First-principles data

Experiment gives AlAs (zincblende, F-43m) a bulk modulus of 77 GPa. Within DFT-r2SCAN, tetragonal AlAs (aluminum arsenide) [P42/mnm] is found to have a bulk modulus of 69 GPa.